Computed values

Calculations on a C atom (bonded to 3 F and C; 2.7 Å above the adsorbate-free surface's top heavy atom) of intact adsorbed hexafluoroacetylacetone (enol) on adsorbate-free CoSi$_{2}$(111) cut to expose an intact Si-Co-Si sandwich layer (coverage 0.91 per nm²) with r²SCAN ΔSCF on r²SCAN+rVV10 geometries (remark: not checked against measurements) yield a core-level C 1s binding-energy shift (relative to C bonded to 3 F and C in gaseous Hhfac, 1.32, 1.34, 1.35 and 1.54 Å from its heavy neighbours, after adding the adsorbate-free surface's work function) of -2.07 eV, an initial-state part of the C 1s shift (relative to C bonded to 3 F and C in gaseous Hhfac, 1.32, 1.34, 1.35 and 1.54 Å from its heavy neighbours, after adding the adsorbate-free surface's work function) of 0.12 eV and a final-state (screening) part of the C 1s shift (relative to C bonded to 3 F and C in gaseous Hhfac, 1.32, 1.34, 1.35 and 1.54 Å from its heavy neighbours, after adding the adsorbate-free surface's work function) of -2.19 eV.

Calculations on an iron-for-aluminum substitution (FeAl) in alpha-aluminum(III) oxide (No. 167) (charge -1, spin 2, about C1 symmetry, nucleus: Al with 6 O at 1.82 to 1.99 Å, 3.16 Å from the atom with the most spin) with HSE06 yield a quadrupole coupling constant C$_{Q}$(²⁷Al) of -3.32 MHz, an EFG asymmetry (V$_{xx}$ − V$_{yy}$)/V$_{zz}$ of 0.82, an atomic spin population (Voronoi partitioning) of 0.002 electrons, a local s-channel spin population (PAW-sphere projection) of 0.001 electrons, a p-orbital spin population in the atom's PAW sphere of 0.001 electrons and a d-projected spin magnetization within the atom's PAW sphere of 0.001 electrons.

Calculations on Pca2₁ HfO$_{2}$ with 3.12% Y on cation sites and 1.56% F on anion sites (stress-free, one quasi-random Hf31YO63F cell, uniform polarization reversal with the polar and spacer layers swapping roles) with LDA (remark: not checked against measurements; another path to the same state is lower) yield an energy barrier to polarisation reversal, ΔE$_{b}$ of 137.7 meV per formula unit.

Calculations on Br at a vacancy trap on the Si sublattice of orthorhombic titanium disilicide (TiSi$_{2}$) (No. 70) (Br next to 5 Ti and 9 Si) with RPBE on rescaled r²SCAN geometries (remark: not checked against measurements) yield an E$_{b}$ of interstitial Br to the vacancy (no ZPE, E$_{b}$ > 0 for attraction) of 4.62 eV and a zero-point-corrected vacancy binding energy E$_{bind}$ of interstitial Br (ZPE from r2SCAN, positive when binding is favorable) of 4.62 eV.

With harmonic transition-state theory on r²SCAN+rVV10//rev-vdW-DF2, we obtain for the reaction Mo((CH3)3CN)2(N(CH3)2)(NH)* → Mo((CH3)3CN)2(NH)* + N(CH3)2* on Mo/N-terminated β-Mo2N(001) (remark: the same calculation in rev-vdW-DF2 missed its lab check on barriers; the program warned about an electronic state) a log10(k$_{f}$/s⁻¹) at 200 °C of 4.5, a log10(k$_{f}$/s⁻¹) at 300 °C of 6.0, a log10(k$_{f}$/s⁻¹) at 400 °C of 7.1 and a log10 of the backward rate constant in site⁻¹ s⁻¹ at 300 °C and unit coverages of 8.0.

With r²SCAN, we obtain for Hf$_{0.5}$Zr$_{0.5}$O$_{2}$ (polar orthorhombic Pca2₁) doped with Ga on 6.25% of the cation sublattice and charge-balanced by vacancies on 1.56% of O sites ((001) film at +1% biaxial strain, one quasi-random Hf15Zr15Ga2O63 cell, single domain, axis 1 the long one and 3 along the polarization as counted from fluorite) (remark: not checked against measurements) an elastic constant C$_{11}$ of 260 GPa, an elastic constant C$_{22}$ of 371 GPa, an elastic constant C$_{33}$ of 377 GPa, an elastic constant C$_{23}$ of 122 GPa, an elastic constant C$_{13}$ of 79 GPa and an elastic constant C$_{12}$ of 90 GPa.

With r²SCAN+rVV10, we obtain for the etch step (*O)2SiF2 + CHF3(g) → (*O)SiF3 + *OCHF2 (CHF3 breaking the Si-O back bond; once the site has reacted with 1 HF) on OH-functionalized amorphous SiO$_{2}$ at 4.1 OH/nm² (at the Si that starts bonded to F at 1.57, F at 1.58, O at 1.60 and O at 1.61 Å, whose 1.61 Å bond breaks, 1.45 nm² cell) (remark: one patch of a glass that a learned potential made; one site of one small amorphous model; the surface is metastable, as it has a lower form) a computed thin-slab bandgap (before the etch step, surface states included) of 6.33 eV and a computed band gap of the thin slab with adsorbed products, including surface states of 6.39 eV.

Calculations on gas-phase SnFBr$_{2}$ fragmenting into SnBr$_{2}$ and atomic fluorine with PBE0-D3(BJ)//ωB97X-D3(BJ) (remark: not checked against measurements) yield a bond dissociation energy (BDE) at 0 K of 2.94 eV.

Calculations on the antiphase boundary on (001) in Cu3Pd (Pm-3m) (with a shift of 1/2[110]) with r²SCAN (remark: rough) yield an excess volume per unit fault area, ΔV/A of -0.03 Å.

With transition-state theory on rev-vdW-DF2//r²SCAN+rVV10, we obtain for the reaction Ru(EtCp)2 → C14H17Ru* + H* (by C-H scission; Ru(EtCp)2 = bis(ethylcyclopentadienyl)ruthenium) at a full inhibitor layer of 1-hexyne (bound by BuCCH → C6H9* + ½ H2; 6.1 per nm²) on clean Cu(111) surface (1.48 nm² cell, gas at 10 Pa) (remark: not checked against measurements; a surface atom is drawn up, over an unknown barrier; from a constrained structure, not a true saddle; the final products' energy is unknown; with estimated vibrations) a log10 of the net rate per site in s⁻¹ at 150 °C, ignoring competing reactions of -48.1, a log10 of the net rate per site in s⁻¹ at 250 °C, ignoring competing reactions of -39.0 and a log10 of the net rate per site in s⁻¹ at 350 °C, ignoring competing reactions of -32.8.

With HSE06, we obtain for an yttrium-for-zirconium substitution (YZr) in tetragonal zirconium(IV) silicate (ZrSiO$_{4}$) (No. 141) (in its lowest form at each charge) (remark: the supercell may bias an open shell's anisotropy; not checked against measurements) a lowest eigenvalue of the elastic dipole tensor in charge state 0 (positive for lattice expansion) of 11.0 eV, an intermediate principal elastic dipole component, charge 0 (sign convention: positive = expansive) of 13.5 eV and a highest principal component of the elastic dipole tensor, P$_{max}$ (charge state 0, positive for expansion of the host) of 16.9 eV.

Calculations on interstitial hydrogen near the interface between amorphous Al$_{2}$O$_{3}$ and the underlying amorphous InGaZn$_{4}$O$_{7}$ (1.5 Å into the amorphous Al2O3 from interface 2, bonded to 1 O at charge +1, bonded to 2 Al at charge -1) with r²SCAN (remark: one site in one model; one charge is only metastable; its depth differs with its charge; the same calculation in HSE06 missed its lab check) yield a (+1/0) charge transition level above the a-InGaZn$_{4}$O$_{7}$ VBM of 4.27 eV and a (+1/-1) charge transition level above the a-InGaZn$_{4}$O$_{7}$ VBM of 2.47 eV.

Calculations on the nitrogen self-interstitial (N$_{\mathrm{i}}$) in β-trisilicon tetranitride (No. 176) (charge +2, spin 1/2, about Cs symmetry, nucleus: Si with 4 N at 1.67 to 1.94 Å, 2.68 Å from the atom with the most spin) with HSE06 (remark: the isotropic part lacks core polarization) yield a Si-29 contact hyperfine constant of -37.4 MHz and a ²⁹Si dipolar hyperfine coupling T (A∥ = a$_{iso}$ + 2T) of -7.29 MHz.

With rev-vdW-DF2, we obtain for SiFCH$_{3}$* → CH$_{3}$* + SiF* on Si-terminated NbSi$_{2}$(10$\bar{1}$2) a d$_{TS}$(C-Si), breaking bond of 2.52 Å, an imaginary frequency of the transition state (magnitude, rigid slab) of 122 1/cm, a Q$_{ads}$^TS (Bader, net) of -0.50 e and an E$_{ZPE}$(TS) − E$_{ZPE}$(IS) of -0.04 eV.

With ωB97M-V//ωB97X-D3(BJ), we obtain for the gas-phase dissociative ionization e⁻ + CoCp(CO)(NH3) → CoCp(CO)⁺ + NH3 + 2 e⁻ (remark: not checked against measurements; a ground state's spin is unsure) a thermodynamic energy threshold E$_{thr}$ at 0 K of 7.73 eV.

Calculations on a phosphorus-for-silicon substitution (PSi) in orthorhombic nickel monosilicide (NiSi) (No. 62) with r²SCAN (remark: not checked against measurements) yield a relative formation energy of P (most stable site = 0) under extreme Ni-rich conditions, at which a native defect forms at no energy cost of 0.00 eV, a relative formation energy of P (most stable site = 0) under extreme Si-rich conditions, at which a native defect forms at no energy cost of 0.00 eV and a defect formation energy relative to the lowest-energy P site, with chemical potentials halfway between their extremes of 0.00 eV.